Computed values

According to r2SCAN, the Y-Ni-Pd compound Y4Ni3Pd [Pm] has an elastic constant (C44) of 25.7 GPa, an elastic constant (C55) of 27.8 GPa, an elastic constant (C66) of 36.0 GPa, an elastic constant (C15) of -3.1 GPa, an elastic constant (C25) of 0.6 GPa and an elastic constant (C35) of -0.5 GPa.

According to r2SCAN, calcium platinum oxide (Ca2Pt3O8) [C2/m] has a mean Bader charge (Ca) of 1.63 e, a mean Bader charge (Pt) of 1.58 e and a mean Bader charge (O) of -1.00 e.

According to r2SCAN, the Ca-Mg-Zn compound Ca7MgZn2 [I4/mmm] has a magnetisation of 0.089 T and a spin polarisation at Fermi level of -9 %.

At the r2SCAN+rVV10 level, terbium telluride (TbTe) [Fm-3m] shows a colour CIELAB (L*) of 60, a colour CIELAB (a*) of 14, a colour CIELAB (b*) of 35 and a colour CIELAB (C*) of 37.

According to r2SCAN+rVV10, tantalum palladium sulfide (Ta2PdS5) [Cmcm] has a wavelength (dip in reflectance) of 560 nm and a reflectance (dip in reflectance) of 31 %.

At the r2SCAN+rVV10 level, C11H10O4 [P-1] shows an electron mass (at 4° from a) of 5.3 m_e and an electron mass (at 6° from c) of 40 m_e.

At the r2SCAN level, cesium yttrium mercury fluoride (Cs2YHg3F12) [R-3m] shows a mean Bader basin volume (Cs) of 39.7 Å³, a mean Bader basin volume (Y) of 12.4 Å³, a mean Bader basin volume (Hg) of 17.7 Å³ and a mean Bader basin volume (F) of 17.1 Å³.

At the r2SCAN level, the Sr-Mg-Zn compound Sr3Mg2Zn7 [R-3m] shows an elastic constant (C11) of 75.1 GPa, an elastic constant (C12) of 27.7 GPa, an elastic constant (C13) of 26.1 GPa, an elastic constant (C33) of 93.1 GPa, an elastic constant (C44) of 18.9 GPa and an elastic constant (C14) of 1.8 GPa.

According to r2SCAN, strontium rhodium nitride (SrRhN) [P4_2/mmc] has a permittivity at 633 nm (ε1) of -1.7 and a permittivity at 633 nm (ε2) of 3.8.

According to r2SCAN+U+rVV10, CdCl2-type NiCl2 [R-3m] has an electron mass (in the ab plane) of 2.8 m_e.

According to r2SCAN, the La-In compound LaIn8 [I4/mmm] has a plasma frequency of 5.34 eV, a rms Fermi velocity of 7.26 ×10⁵ m/s, a resistivity times mean free path of 13.8 ×10⁻¹⁶ Ω m², a lowest plasma frequency of 5.16 eV, a highest plasma frequency of 5.68 eV and a resistivity times mean free path along best axis of 12.1 ×10⁻¹⁶ Ω m².

According to r2SCAN, CaNiSi [P21/c] has an interband ε2 (3 eV) of 9.1 and an interband ε2 (5 eV) of 5.9.